First-principles data

monoclinic SrCaTi2SnO8 (Cm) was studied in MACE-MPA-0 (machine-learned potential) (remark: doubtful: the cell and its end members may not have kept one structure), where its enthalpy of mixing ΔH_mix from the C2/m end members Ca2Ti2SnO8 and Sr2Ti2SnO8 equals 3.655 meV atom⁻¹.